Calculated properties

- MoCs2Se4 (Pnma): DFT (r2SCAN) r2SCAN Eg w/o SOC 1.40 eV
- Al2Sr3N4 (C2/c): DFT (r2SCAN) r2SCAN Eg w/o SOC 2.48 eV
- HgBaF4 (C2/c): DFT (r2SCAN) r2SCAN Eg w/o SOC 3.16 eV
- Au3Rb5O2 (Pbam): DFT (r2SCAN) r2SCAN Eg w/o SOC 1.17 eV